{"formula": "Sc4PdGa3", "sg": "P4/mmm", "xc": "TM", "density of states within about 0.4 eV of the Fermi energy [states/eV per atom]": 0.569}
{"formula": "ZrSnS4", "sg": "Imma", "xc": "PBEsol", "remark": "doubtful: the result may have an error that comes from the set-up or the analysis", "effective mass of electrons [m0]": 0.29}
{"formula": "Sc3InN4", "sg": "Pmmn", "case": "Mn_{Sc} (site 2 of 3), 1 of 12 replaced", "xc": "LDA", "remark": "doubtful: the moment doesn't fit the electron count, so bands are partly filled on this k-mesh", "theoretical ε(lowest unoccupied) − ε(highest occupied) [eV]": 0.000}
{"formula": "Mg3La2Pd2(100) surface", "sg": "C2/m", "case": "14.4 Å thick film", "xc": "HSE06", "remark": "doubtful: it includes the strain energy of another functional's geometry", "surface energy per unit area [J/m²]": 1.00}
{"formula": "Gd2Ge2O7", "sg": "P1", "xc": "PBEsol", "theoretical maximum bandgap in the neighbourhood of the Fermi energy [eV]": 3.230, "theoretical ε(lowest unoccupied) − ε(highest occupied) [eV]": 3.230}
{"formula": "Cd2Hg3Te5", "sg": "Cm", "case": "neutral Cd-on-Hg antisite (site 2 of 2), 30-atom cell", "xc": "r2SCANh", "theoretical maximum bandgap in the neighbourhood of the Fermi energy [eV]": 0.619, "theoretical ε(lowest unoccupied) − ε(highest occupied) [eV]": 0.619}
{"formula": "MgAg8Sn2(001) surface", "sg": "C2/m", "case": "12.7 Å thick film", "xc": "HSE06", "density of states within about 0.2 eV of the Fermi energy [states/eV per atom]": 0.293}
{"formula": "GeC7", "sg": "Cm", "xc": "TPSS", "remark": "doubtful", "effective mass of electrons [m0]": 0.49}
{"formula": "PtNi6Sn", "sg": "P-6m2", "case": "neutral V_{Ni} (site 1 of 2), pure-element reservoirs, 24-atom supercell", "xc": "r²SCAN", "formation energy E_f [eV]": 0.91}
{"formula": "K2MnCl4Br2(101) surface", "sg": "I4/mmm", "case": "11.3 Å thick film", "xc": "PBEsol", "largest local spin magnetic moment μ_spin [μB]": 2.825}
{"formula": "AgHg2AlSe4", "sg": "I-42m", "case": "Ga substituting for Hg, 1 in 8", "xc": "HSE06", "theoretical maximum bandgap in the neighbourhood of the Fermi energy [eV]": 0.882, "theoretical ε(lowest unoccupied) − ε(highest occupied) [eV]": 0.000}
{"formula": "Mg3YCu8", "sg": "Cm", "case": "Mn_{Cu} (site 1 of 4), 1 of 24 replaced", "xc": "r²SCAN", "substitution energy E_sub [eV]": 0.47}